First-principles data

Q: What does r2SCAN meta-GGA give for N on O's site next to a vacancy of O in α-SnO (P4/nmm) (charge +1) (remark: such values missed their lab check)?
A: The initial-state O 1s binding-energy shift from the perfect crystal (mean over 2 atoms 2.7 Å from the defect's centre) is 0.23 eV, the initial-state O 1s binding-energy shift from the perfect crystal (one atom 3.1 Å from the defect's centre) is 0.24 eV, the initial-state O 1s binding-energy shift from the perfect crystal (one atom 3.2 Å from the defect's centre) is 0.28 eV, the initial-state O 1s binding-energy shift from the perfect crystal (one atom 3.7 Å from the defect's centre) is 0.34 eV, the initial-state O 1s binding-energy shift from the perfect crystal (one atom 4.1 Å from the defect's centre) is 0.19 eV and the initial-state O 1s binding-energy shift from the perfect crystal (one atom 4.8 Å from the defect's centre) is 0.38 eV.

Q: What does r2SCAN on HSE06 geometries give for Fe on Ga's site next to Mg on Ga's site in beta-Ga2O3 (C2/m) (charge +1, spin 3/2, on the Ga site with 6 O at a mean 2.00 Å and the Ga site with 6 O at a mean 2.00 Å, about C1 symmetry) (remark: the ground state is unsure)?
A: The net spin on all the Fe atoms is 2.49 electrons, the net spin on all the Ga atoms is 0.02 electrons, the net spin on all the Mg atoms is 0.01 electrons and the net spin on all the O atoms is 0.48 electrons.

Task: estimate the ωB97X-D3(BJ) result for the transition state of the gas-phase abstraction TaH3Cp2 + NH2 → TaH2Cp2 + NH3 (on the doublet surface).
Answer: magnitude of the imaginary frequency 129 cm-1, total Hirshfeld charge on the first reactant's atoms 0.07 e and net spin population on the first reactant's atoms 0.16

Q: What does DFT-LDA give for Nb-doped KTaO₃ perovskite (6 Nb replacing Ta per 8 f.u.) (single SQS realization, stress-free, space group Cm, pseudocubic a ≤ b ≤ c, single-domain, 0 K, fixed-strain (clamped) response) (remark: the same calculation in r2SCAN+rVV10 missed its lab check; seems to include a switch that may be irreversible; the cell is polar, so this may be a frozen ferroelectric's response; one mode may be slightly unstable; the soft mode is very sensitive to the pseudopotentials)?
A: The permittivity between fields of ±1 MV/cm (along b) is 229, the polarization induced by 1 MV/cm (along b, in the stiffer sense) is 7.55 μC/cm², the energy density stored at 1 MV/cm (along b, in the stiffer sense) is 3.20 J/cm³, the polarization induced by 1 MV/cm (along b, in the softer sense) is 32.79 μC/cm² and the energy density stored at 1 MV/cm (along b, in the softer sense) is 2.87 J/cm³.